First-principles data

Task: estimate the HISS result for C on O's site with added H near the interface of amorphous Al2O3 on amorphous InGaZnO4 (0.1 Å into the amorphous InGaZnO4 from interface 2) (remark: one site in one model; the glass itself may hold the carrier; the defect moves or rebonds away from this site; its depth differs with its charge; the same calculation in HSE06 missed its lab check).
Answer: transition level above valence band of amorphous InGaZnO4 (+3/-1) 3.39 eV

Task: estimate the r2SCAN result for N on O's site near the interface of amorphous SiO2 on amorphous InGaZnO4 (1.3 Å into the amorphous InGaZnO4 from interface 1, at a site bonded to 1 Ga + 2 In) (remark: one site in one model; the glass itself may hold the carrier; includes a wider rearrangement of the stack; a lower state of another sort isn't counted; not converged with the cell's size; an unsure charge correction; the same calculation in HSE06 missed its lab check).
Answer: transition level above valence band of amorphous InGaZnO4 (+5/0) 0.94 eV

Task: estimate the TASK result for a Ga vacancy with added H near the interface of amorphous HfO2 on amorphous InGaZnO4 (1.0 Å into the amorphous InGaZnO4 from interface 1) (remark: one site in one model; a metastable level in HSE06; the glass itself may hold the carrier; includes a wider rearrangement of the stack; an unsure charge correction; a broken-symmetry spin state; the same calculation in HSE06 missed its lab check).
Answer: transition level above valence band of amorphous InGaZnO4 (+4/+3) 0.22 eV